DFT results

TiSi3C4 [Pmm2], -0.5% isotropic strain within the (001) plane by r2SCAN+D3(BJ)-ATM -> lowest Γ-point phonon frequency excluding acoustic modes (imaginary reported as negative) 200.2 cm^-1, mean high-frequency relative permittivity 9.142, direction-averaged n(0) 3.024
Hf4CuGa [I422] by MACE-MPA-0 (machine-learned potential) -> lowest Γ-point phonon frequency excluding acoustic modes (imaginary reported as negative) 59.59 cm^-1
VRhZn [P4/nmm], -3% isotropic strain within the (001) plane by HSE06 -> lowest Γ-point phonon frequency excluding acoustic modes (imaginary reported as negative) 89.20 cm^-1
W2GaC [R3m], +1.2% isotropic strain within the (0001) plane by HSE06 -> lowest Γ-point phonon frequency excluding acoustic modes (imaginary reported as negative) 112.2 cm^-1
Li2MgTiSe4 [I-4] by r²SCAN -> lowest Γ-point phonon frequency excluding acoustic modes (imaginary reported as negative) 67.27 cm^-1
NaHClBr [Cm], +0.75% isotropic strain within the (100) plane by r²SCAN -> lowest Γ-point phonon frequency excluding acoustic modes (imaginary reported as negative) 71.60 cm^-1, mean high-frequency relative permittivity 2.438, direction-averaged n(0) 1.561
NiV2Te4 [C2/m] by MACE-MPA-0 (machine-learned potential) -> lowest Γ-point phonon frequency excluding acoustic modes (imaginary reported as negative) 68.36 cm^-1
HfZr2O [Cmmm], cell parameters taken from HfTi2O by GGA-PBEsol -> lowest Γ-point phonon frequency excluding acoustic modes (imaginary reported as negative) 169.1 cm^-1, dimensionless electron–phonon coupling λel-ph 0.289, electron mean free path at room temperature 10.19 nm
TbMn2B2 [I4/mmm] by MACE-MPA-0 (machine-learned potential) (remark: not the ground state) -> lowest Γ-point phonon frequency excluding acoustic modes (imaginary reported as negative) 135.7 cm^-1
TaPt2Ag [I4/mmm], on the lattice of HfPt2Ag by HSEsol -> lowest Γ-point phonon frequency excluding acoustic modes (imaginary reported as negative) 101.3 cm^-1
ScNbRu4 [F-43m], cell parameters taken from ScNbCo4 by PET-OMat-S (machine-learned potential) -> lowest Γ-point phonon frequency excluding acoustic modes (imaginary reported as negative) -75.96 cm^-1
Hf2MoPt [P4/mmm] by PET-MAD-S 1.6 (machine-learned potential) -> lowest Γ-point phonon frequency excluding acoustic modes (imaginary reported as negative) 78.36 cm^-1
Hf4AlPb [I422] by MACE-MPA-0 (machine-learned potential) -> lowest Γ-point phonon frequency excluding acoustic modes (imaginary reported as negative) 24.98 cm^-1
C40 CrSi2 [P6222], +3% uniaxial strain along [11-20] by MACE-MPA-0 (machine-learned potential) -> lowest Γ-point phonon frequency excluding acoustic modes (imaginary reported as negative) 189.3 cm^-1
Li2Nb2Se3S [P3m1] by HSE06 -> lowest Γ-point phonon frequency excluding acoustic modes (imaginary reported as negative) 48.00 cm^-1
HfZrSnC [P-3m1] by PET-OMat-S (machine-learned potential) -> lowest Γ-point phonon frequency excluding acoustic modes (imaginary reported as negative) 58.88 cm^-1
HfS [I41md] by vdW-DF3-opt1 -> lowest Γ-point phonon frequency excluding acoustic modes (imaginary reported as negative) 124.1 cm^-1
Ga3Al2PAs4 [R3m], -2.4% uniaxial strain along [11-20], other dimensions held by r²SCAN -> lowest Γ-point phonon frequency excluding acoustic modes (imaginary reported as negative) 48.37 cm^-1
AgZn2AlTe4 [I-42m] by r²SCAN -> lowest Γ-point phonon frequency excluding acoustic modes (imaginary reported as negative) 43.68 cm^-1, direction-averaged lattice contribution to the thermal conductivity at room temperature 4.668 W/mK, phonon thermal conductivity perpendicular to the c-axis at room temperature 4.765 W/mK, lattice contribution to the c-axis thermal conductivity at room temperature 4.474 W/mK, isotropic average of the lattice thermal conductivity tensor at room temperature in the absence of isotopic disorder 4.729 W/mK
LaInF6 [Fm-3m], under biaxial strain of +2% in the (001) plane, other dimensions fixed by GGA-PBEsol -> lowest Γ-point phonon frequency excluding acoustic modes (imaginary reported as negative) 59.37 cm^-1, mean high-frequency relative permittivity 2.070, direction-averaged n(0) 1.439, refractive index difference ne − no -0.001
AlGaSb2O8 [P2], -0.5% isotropic strain within the (001) plane by r²SCAN -> lowest Γ-point phonon frequency excluding acoustic modes (imaginary reported as negative) 177.3 cm^-1, mean high-frequency relative permittivity 3.942, direction-averaged n(0) 1.985
NaCaIrH6 [F-43m] by GGA-PBEsol -> lowest Γ-point phonon frequency excluding acoustic modes (imaginary reported as negative) 164.4 cm^-1, mean high-frequency relative permittivity 4.065, direction-averaged n(0) 2.016, refractive index difference ne − no 0.000
LuCoH6 [R-3m] by r²SCAN -> lowest Γ-point phonon frequency excluding acoustic modes (imaginary reported as negative) 73.16 cm^-1, mean high-frequency relative permittivity 7.336, direction-averaged n(0) 2.709, refractive index difference ne − no 0.136
NaAgAl2S4 [I-4] by r²SCAN -> lowest Γ-point phonon frequency excluding acoustic modes (imaginary reported as negative) 59.84 cm^-1